DFT results

[r2SCAN+rVV10] polar orthorhombic HfO₂ with Ti substituting for 6.25% of the cations, (111) film, -3% biaxial strain, Hf₃₀Ti₂O₆₄ SQS cell, homogeneous polarization switching with polar and spacer layers interchanged: mean anion shift relative to the cation sublattice = 0.616 Å, path-averaged Z* per anion = -1.97 e
[r2SCAN+rVV10] polar orthorhombic (Pca21) ZrO2 with Ti on 6.25% of the cation sites, (111) film at -1% biaxial strain, one quasi-random Zr30Ti2O64 cell, uniform polarization reversal with oxygen crossing the cation planes, through Pbcm: mean anion shift relative to the cation sublattice = 0.681 Å, path-averaged Z* per anion = -2.02 e
[r2SCAN+rVV10] polar orthorhombic (Pca21) Hf0.5Zr0.5O2 with Gd on 6.25% of the cation sites and Ta on 6.25% of the cation sites, stress-free, one quasi-random Hf14Zr14Gd2Ta2O64 cell, uniform polarization reversal with the polar and spacer layers swapping roles: mean anion shift relative to the cation sublattice = 0.573 Å, path-averaged Z* per anion = -1.96 e
[r2SCAN+rVV10] Sc-doped polar orthorhombic Hf₀.₅Zr₀.₅O₂ (Pca2₁) with Sc on 6.25% of cation sites and charge-compensating vacancies on 1.56% of O sites, (111) film, +3% biaxial strain, Hf₁₅Zr₁₅Sc₂O₆₃ SQS cell, homogeneous polarization switching with polar and spacer layers interchanged: mean anion shift relative to the cation sublattice = 0.444 Å, path-averaged Z* per anion = -1.94 e
[r2SCAN+rVV10] Ca-doped polar orthorhombic HfO₂ (Pca2₁) with Ca on 3.12% of cation sites and charge-compensating vacancies on 1.56% of O sites, (001)-oriented film at +1% epitaxial strain, biaxial, one Hf₃₁CaO₆₃ special quasirandom structure, uniform switching through the Pbcm phase, oxygen ions passing through the cation planes: mean anion shift relative to the cation sublattice = 0.703 Å, path-averaged Z* per anion = -2.05 e
[r2SCAN+rVV10] Mn-doped polar orthorhombic ZrO₂ (Pca2₁) with Mn on 6.25% of cation sites and charge-compensating vacancies on 3.12% of O sites, cell relaxed to zero stress, single Zr₃₀Mn₂O₆₂ SQS, all units switched together via the tetragonal structure: mean anion shift relative to the cation sublattice = 0.502 Å, path-averaged Z* per anion = -1.97 e
[r2SCAN+rVV10] Ga-doped polar orthorhombic Hf₀.₅Zr₀.₅O₂ (Pca2₁) with Ga on 6.25% of cation sites and charge-compensating vacancies on 1.56% of O sites, (001)-oriented film at -1% epitaxial strain, biaxial, one Hf₁₅Zr₁₅Ga₂O₆₃ special quasirandom structure, uniform switching through the t-phase: mean anion shift relative to the cation sublattice = 0.506 Å, path-averaged Z* per anion = -2.00 e
[r2SCAN+rVV10] wurtzite AlN with Ca on 4.17% of the cation sites and Si on 4.17% of the cation sites, stress-free, one quasi-random Al44Ca2Si2N48 cell, uniform polarization reversal through the layered hexagonal structure: mean anion shift relative to the cation sublattice = 1.183 Å, path-averaged Z* per anion = -2.98 e
[r2SCAN+rVV10] w-Ga₀.₇₅Sc₀.₂₅N:In with In at 12.5% of cation sites, cell relaxed to zero stress, single Ga₃₀Sc₁₂In₆N₄₈ SQS, all units switched together via the layered hexagonal phase: mean anion shift relative to the cation sublattice = 1.229 Å, path-averaged Z* per anion = -3.00 e
[r2SCAN+rVV10] La-doped polar orthorhombic Hf₀.₅Zr₀.₅O₂ (Pca2₁) with La on 6.25% of cation sites and charge-compensating vacancies on 1.56% of O sites, (111)-oriented film at +3% epitaxial strain, biaxial, one Hf₁₅Zr₁₅La₂O₆₃ special quasirandom structure, uniform switching through the Pbcm phase, oxygen ions passing through the cation planes: mean anion shift relative to the cation sublattice = 0.802 Å, path-averaged Z* per anion = -2.03 e
[r2SCAN+rVV10] polar orthorhombic (Pca21) HfO₂ with La on 12.5% of the cation sites and F on 6.25% of the anion sites, stress-free, one SQS (Hf₂₈La₄O₆₀F₄), homogeneous switching, polar layers become spacers and spacers become polar: mean anion shift relative to the cation sublattice = 0.512 Å, path-averaged Z* per anion = -1.89 e
[r2SCAN+rVV10] Pca2₁ Hf₀.₅Zr₀.₅O₂, (001)-oriented film at -3% epitaxial strain, biaxial, one Hf₁₆Zr₁₆O₆₄ special quasirandom structure, uniform switching through the Pbcm phase, oxygen ions passing through the cation planes: mean anion shift relative to the cation sublattice = 0.670 Å, path-averaged Z* per anion = -1.94 e
[r2SCAN+rVV10] GaN (wurtzite), Mg content 4.17% and Si content 4.17% of cation sites, cell relaxed to zero stress, single Ga₄₄Mg₂Si₂N₄₈ SQS, all units switched together via the layered hexagonal phase: mean anion shift relative to the cation sublattice = 1.272 Å, path-averaged Z* per anion = -2.97 e
[r2SCAN+rVV10] Pca2₁ HfO₂, (101) film at +1% in-plane biaxial strain, single-domain switching, polar and nonpolar (spacer) layers trading places: mean anion shift relative to the cation sublattice = 0.556 Å, path-averaged Z* per anion = -1.94 e
[r2SCAN+rVV10] Zr-substituted wurtzite AlN (cation-site fraction 6.25%) with compensating cation vacancies (cation-site fraction 2.08%), cell relaxed to zero stress, single Al₄₄Zr₃N₄₈ SQS, all units switched together via the layered hexagonal phase: mean anion shift relative to the cation sublattice = 1.118 Å, path-averaged Z* per anion = -2.99 e
[r2SCAN+rVV10] polar orthorhombic (Pca21) Hf₀.₅Zr₀.₅O₂ with Al on 3.12% of the cation sites and F on 1.56% of the anion sites, cell relaxed to zero stress, single Zr₁₆Hf₁₅AlO₆₃F SQS, all units switched together via the tetragonal structure: mean anion shift relative to the cation sublattice = 0.542 Å, path-averaged Z* per anion = -1.92 e
[r2SCAN+rVV10] polar orthorhombic (Pca21) HfO2 with Si on 6.25% of the cation sites and uncompensated vacancies on 3.12% of the O sites, stress-free, one quasi-random Hf30Si2O62 cell, uniform polarization reversal through the tetragonal structure (remark: the tetragonal structure is distorted): mean anion shift relative to the cation sublattice = 0.508 Å, path-averaged Z* per anion = -1.91 e
[r2SCAN+rVV10] In- and Nb-codoped o-HfO₂ (Pca2₁), In at 6.25% and Nb at 6.25% of the cation sublattice, stress-free, one SQS (Hf₂₈In₂Nb₂O₆₄), homogeneous switching, polar layers become spacers and spacers become polar: mean anion shift relative to the cation sublattice = 0.573 Å, path-averaged Z* per anion = -1.96 e
[r2SCAN+rVV10] Gd-doped polar orthorhombic ZrO₂ (Pca2₁) with Gd on 6.25% of cation sites and charge-compensating vacancies on 1.56% of O sites, (001)-oriented film at -1% epitaxial strain, biaxial, one Zr₃₀Gd₂O₆₃ special quasirandom structure, uniform switching through the Pbcm phase, oxygen ions passing through the cation planes: mean anion shift relative to the cation sublattice = 0.738 Å, path-averaged Z* per anion = -1.98 e
[r2SCAN+rVV10] polar orthorhombic (Pca21) Hf0.5Zr0.5O2 with Fe on 12.5% of the cation sites and compensating vacancies on 3.12% of the O sites, stress-free, one quasi-random Hf14Zr14Fe4O62 cell, uniform polarization reversal through the tetragonal structure: mean anion shift relative to the cation sublattice = 0.472 Å, path-averaged Z* per anion = -1.94 e
[r2SCAN+rVV10] polar orthorhombic (Pca21) ZrO2 with Sr on 3.12% of the cation sites and compensating vacancies on 1.56% of the O sites, (111) film at +3% biaxial strain, one quasi-random Zr31SrO63 cell, uniform polarization reversal with oxygen crossing the cation planes, through Pbcm: mean anion shift relative to the cation sublattice = 0.832 Å, path-averaged Z* per anion = -2.01 e
[r2SCAN+rVV10] Sc- and Nb-codoped o-ZrO₂ (Pca2₁), Sc at 3.12% and Nb at 3.12% of the cation sublattice, stress-free, one SQS (Zr₃₀ScNbO₆₄), homogeneous switching, polar layers become spacers and spacers become polar: mean anion shift relative to the cation sublattice = 0.573 Å, path-averaged Z* per anion = -1.97 e
[r2SCAN+rVV10] polar orthorhombic (Pca21) ZrO2 with Nb on 3.12% of the cation sites and N on 1.56% of the anion sites, stress-free, one quasi-random Zr31NbO63N cell, uniform polarization reversal with oxygen crossing the cation planes, through Pbcm: mean anion shift relative to the cation sublattice = 0.691 Å, path-averaged Z* per anion = -2.02 e
[r2SCAN+rVV10] Al-doped polar orthorhombic Hf₀.₅Zr₀.₅O₂ (Pca2₁) with Al on 6.25% of cation sites and charge-compensating vacancies on 1.56% of O sites, (001) film, -1% biaxial strain, Hf₁₅Zr₁₅Al₂O₆₃ SQS cell, homogeneous polarization switching with polar and spacer layers interchanged: mean anion shift relative to the cation sublattice = 0.467 Å, path-averaged Z* per anion = -2.00 e